r²SCAN+DMFT at 600 K with no U on the anions, paramagnetic, at long wavelengths run on GdNiO2 in C2/m finished: long-wavelength index of refraction from dynamical mean-field theory = 2.11
r²SCAN+DMFT at 600 K with no U on the anions, paramagnetic, at long wavelengths run on pseudobrookite-type CoTi2O5 finished: long-wavelength index of refraction from dynamical mean-field theory = 2.27
r²SCAN+DMFT at 600 K with no U on the anions, paramagnetic, at long wavelengths run on ScV2O6 in Cm finished: long-wavelength index of refraction from dynamical mean-field theory = 2.289
PBEsol+DMFT at 600 K with no U on the anions, paramagnetic, at long wavelengths run on CaFe2O4 in Fd-3m finished: long-wavelength index of refraction from dynamical mean-field theory = 1.90
r²SCAN+DMFT at 600 K with U = 9 eV and no U on the anions, paramagnetic, at long wavelengths run on Ca2V3O8 in C2/m, u: 9.0, double counting: following, bands: r2scan, kelvin: 600, wavelength: 633 finished: long-wavelength index of refraction from dynamical mean-field theory = 2.382
r²SCAN+DMFT at 600 K with no U on the anions, paramagnetic, at long wavelengths run on Mn3Se2S4 in Pbca, double counting: following, bands: r2scan, kelvin: 600, wavelength: 633 finished: long-wavelength index of refraction from dynamical mean-field theory = 2.971
PBEsol+DMFT at 600 K with no U on the anions, paramagnetic, at long wavelengths run on α-quartz-type FePO4 finished: long-wavelength index of refraction from dynamical mean-field theory = 1.625 [measured: FePO4 (phase not stated): refractive index = 1.75 (at 589 nm, middle principal value)]
r²SCAN+DMFT at 600 K with no U on the anions, paramagnetic, at long wavelengths run on GeVO4 in I4_1md, double counting: following, bands: r2scan, kelvin: 600, wavelength: 633 finished: long-wavelength index of refraction from dynamical mean-field theory = 2.571
PBEsol+DMFT at 600 K with no U on the anions, paramagnetic, at long wavelengths run on 4H-Ba0.5Sr0.5MnO3, double counting: following, bands: pbesol, kelvin: 600, wavelength: 633 finished: long-wavelength index of refraction from dynamical mean-field theory = 2.62
r²SCAN+DMFT at 600 K with no U on the anions, paramagnetic, at long wavelengths run on PdAs2O6 in P-31m finished: long-wavelength index of refraction from dynamical mean-field theory = 2.22
PBEsol+DMFT at 600 K with no U on the anions, paramagnetic, at long wavelengths run on Fe2O2(TeO3) in P2_1/c finished: long-wavelength index of refraction from dynamical mean-field theory = 2.14
r²SCAN+DMFT at 600 K with no U on the anions, paramagnetic, at long wavelengths run on Cu2NiO2 in C2/c finished: long-wavelength index of refraction from dynamical mean-field theory = 2.49
PBEsol+DMFT at 600 K with no U on the anions, paramagnetic, at long wavelengths run on Ba2YFeO5 in P21/c finished: long-wavelength index of refraction from dynamical mean-field theory = 2.048
r²SCAN+DMFT at 600 K with no U on the anions, paramagnetic, at long wavelengths run on CaMnSe2 in R-3m finished: long-wavelength index of refraction from dynamical mean-field theory = 2.39
r²SCAN+DMFT at 600 K with no U on the anions, paramagnetic, at long wavelengths run on ZnVO(SeO3)2 in P21/c finished: long-wavelength index of refraction from dynamical mean-field theory = 2.012
PBEsol+DMFT at 600 K with no U on the anions, paramagnetic, at long wavelengths run on Mg2CoNb2O8 in C2/c finished: long-wavelength index of refraction from dynamical mean-field theory = 2.251